Computed values

Calculations on InS<sub>2</sub>Y (R3m) with DFT (PBEsol) yield a shear modulus (Hill average) of 22.30 GPa, a Young's modulus (Hill average) of 57.55 GPa, an elastic constant C11 of 77.45 GPa, an elastic constant C12 of 26.53 GPa, an elastic constant C13 of 28.69 GPa and an elastic constant C33 of 90.74 GPa. Calculations on C substituting for B (9-fold site) in HfNb2B4 (Immm) (1 in 20) with DFT (PBEsol) yield a density of states within about 0.4 eV of the Fermi level of 0.200 states/eV per atom. With MACE-MPA-0 (machine-learned potential), we obtain for the OSbYZn (100) surface (P4/nmm) (6.1 Å slab) a surface energy of 0.71 J/m2. With hybrid DFT (HSE06), we obtain for S substituting for O in CIn<sub>2</sub>OY<sub>6</sub> (Fm-3m) (1/4 substitution) a density of states within about 0.4 eV of the Fermi level of 0.366 states/eV per atom. Calculations on Sb substituting for Te (next to 3 Pb and 3 Sn) in MgPb<sub>3</sub>Sn<sub>2</sub>Te<sub>6</sub> (P-1) (1/18 substitution) with DFT (PBEsol) yield a substitution energy of 0.94 eV. With DFT (r2SCAN), we obtain for a (110) film of RhW (thickness ≈ 8 Å, indexed as {100} in the underlying cubic cell, Ir substituted for the outermost Rh) a density of states within about 0.2 eV of the Fermi level of 0.945 states/eV per atom. With DFT (r2SCAN), we obtain for C<sub>4</sub>Ta<sub>4</sub>Ti (I4/m) a formation energy of -0.82 eV/atom. Calculations on a neutral Ga-site vacancy (next to 1 Ga and 3 S) in a sheet of Ga<sub>2</sub>STe (simulation box of 48 atoms) with DFT (r2SCAN) (remark: doubtful) yield a work function of 5.22 eV. With vdW-DF-cx, we obtain for neutral O in an interstitial position in CuSb<sub>5</sub>Ti<sub>10</sub> (C2) (32-atom supercell, elemental reference states) (remark: doubtful: it includes the strain energy of another functional's geometry) a formation energy of -4.75 eV. Calculations on BrHOSr (P6<sub>3</sub>mc) with hybrid DFT (HSE06) yield a formation energy of -2.14 eV/atom. Calculations on a sheet of B<sub>2</sub>C<sub>8</sub>HgN<sub>8</sub> (P-3m1) (2-layer) with HSE06+D3 yield an ionization energy of 10.71 eV. With EAM (force field), we obtain for Ag<sub>7</sub>Al<sub>3</sub> (Pmm2) a shear modulus (Hill average) of 29.48 GPa, a Young's modulus (Hill average) of 80.57 GPa, a Poisson's ratio (Hill average) of 0.366, a longitudinal speed of sound in a polycrystal of 4.121 km/s, a transverse speed of sound in a polycrystal of 1.893 km/s and an elastic Debye temperature of 247.6 K. Calculations on FeLa (R-3m) with hybrid DFT (HSE06) yield a density of states within about 0.2 eV of the Fermi level of 0.712 states/eV per atom and a spin polarisation near the Fermi level of -11.36 %. Calculations on AuIn<sub>4</sub>La<sub>12</sub>Pd (P-62m) with hybrid DFT (HSE06) yield an elastic Debye temperature of 159.7 K. With MACE-MPA-0 (machine-learned potential), we obtain for neutral O in an interstitial position in CuI<sub>3</sub> (P-1) (32-atom simulation cell, Cu-rich chemical potentials) (remark: doubtful: it relaxed to a cell whose proportions differ from the given one's by over 8%) a formation energy of -0.19 eV. Calculations on Mo substituting for Ti in GaNTi<sub>2</sub> (P6<sub>3</sub>/mmc) (1/16 substitution) with DFT (PBEsol) yield a substitution energy of 1.82 eV.